First-principles data

Formula  Space group  Case  Functional  Remark  Result
monoclinic Ca₂Li₄MgN₆Si₂  C2/m, no. 12  -  r2SCANh  without LO-TO splitting  ω_max(Γ) 852 cm-1
orthorhombic Bi₂O₅Ti  Cmc2₁, no. 36  -  r2SCAN, from the elastic constants  -  longitudinal elastic wave velocity of the polycrystalline aggregate 3.54 km s⁻¹; shear-wave speed in the polycrystal 2.31 km s⁻¹; Debye temperature θ_D calculated from elastic constants 300 K
(010) orthorhombic AsGaSe₃ surface  Cmc2₁, no. 36  -  r2SCAN+rVV10  -  E_surf 0.15 J/m²
monoclinic Cs₄HfO₄  P2₁/c, no. 14  -  r2SCAN  -  D_calc 5.39 g/cc; ΔE vs. competing phases -55 meV per atom; atomisation energy per atom 4.50 eV per atom
Ti3MoGa2  P-3m1  -  r2SCAN, from the optical spectrum  -  Drude plasma frequency 2.11 eV
tetragonal AgGaMgSe₃  I-42d, no. 122  -  r2SCAN+rVV10  -  piezoelectric coefficient e_33 along the direction of its maximum 0.20 C m⁻²; maximum longitudinal piezoelectric coefficient d_33 4.2 pC/N; maximum longitudinal piezoelectric voltage coefficient 54.2 mV m/N; largest shear component of the piezoelectric tensor d_ij 8.8 pC/N; d_h 0.0 pC/N; highest piezoelectric coupling k² for thickness-longitudinal vibration 0.6 %
orthorhombic PdS2  Pbca  temperature: 300  Boltzmann equation in the hybrid HSE06+D3  -  average lattice thermal conductivity at 300 K from the Boltzmann transport equation (HSE06) 33.28 W/mK; smallest eigenvalue of κ_lat (HSE06, phonon BTE, T = 300 K) 5.21 W/mK; max/min LTC anisotropy at 300 K (DFT-HSE06 + BTE) 9.92; mean relative phonon linewidth at 300 K (BTE, HSE06) 0.45 %; HSE06 BTE fraction of phonon thermal conductivity arising from intermode tunneling at 300 K 0.19 %
orthorhombic As₄HfLu₃  Cmmm, no. 65  -  r2SCAN  -  formation energy -1.55 eV per atom
Sr2ZnWO6  P21/c  -  HSE06  -  theoretical minimum direct band gap 4.78 eV; bandgap calculated with spin–orbit coupling (SOC) 4.50 eV
monoclinic Bi₈Pd₃Rh  P2/m, no. 10  -  r2SCAN+rVV10  -  G 24 GPa; Young's modulus (Y) 67 GPa
Rh3Te4  C2/m  -  r2SCAN+rVV10  -  G 42 GPa; Young's modulus (Y) 109 GPa
pyrite-type O₂Pb  -  -  Boltzmann equation in r2SCAN  -  off-diagonal fraction κ_OD/κ_L at 300 K (BTE, r2SCAN) 8.00 %; average relative linewidth ⟨Γ/ω⟩ at 300 K from the r2SCAN phonon Boltzmann equation 2.80 %
Ag2HgGeS4  Pna21  -  r2SCAN  -  formation energy -0.30 eV per atom
rhombohedral Fe₉Hf₂Th  R-3m, no. 166  -  phonons alone in PBEsol, with the spins held in order, at 300 K  -  phonon-limited electron mean free path at 300 K 2.9 nm; phonon contribution to the electrical resistivity at 300 K 58.80 micro-ohm cm
orthorhombic OZr₃  Cmmm, no. 65  -  phonons alone in r2SCAN, at 300 K  -  electron λ_mfp (300 K, r2SCAN, any SOC correction applied) 7.3 nm; phonon contribution to the electrical resistivity at 300 K 25.26 micro-ohm cm
tetragonal Hf₂O₆Ti  P4₂/mnm, no. 136  -  r2SCAN0  -  volume per atom 11.7 Å³/atom
orthorhombic In₂O₇Ti₂  Pnma, no. 62  -  r2SCAN  -  formation energy -2.58 eV per atom
monoclinic CsO₁₂P₄Y  C2/c, no. 15  -  HSE06  -  theoretical electronic band gap 7.60 eV
trigonal Cs₂O₃Te  P321, no. 150  -  r2SCAN+rVV10  -  volume per atom 25.6 Å³/atom
kesterite-type Cu₂SiTe₄Zn  -  temperature: 600, bands: hse06, carriers: electrons, doping: 19  strained cells' stresses (r2SCAN+rVV10)  -  AMSET input longitudinal modulus 97 GPa
(310) orthorhombic Ba₄OZn surface  Immm, no. 71  -  r2SCAN  -  E_surf 0.32 J/m²
orthorhombic SiAs2  Pbam  -  an independent-particle absorption spectrum (r2SCAN+D4, shifted to HSE06's gap)  -  theoretical blueshift of the optical absorption onset from the electronic band gap 0.31 eV; 589 nm birefringence 0.210; n(589 nm) 3.75
monoclinic Ag₂Te₃Zr  C2/m, no. 12  -  TASK  -  theoretical offset of the lowest direct gap above the band gap from the TASK meta-GGA 0.14 eV
CaCoSi2  P21/m  -  r2SCAN  -  D_calc 3.93 g/cc; ΔE vs. competing phases 17 meV per atom; atomisation energy per atom 4.56 eV per atom; electronic density of states at the Fermi level N(E_F) 0.31 per eV per atom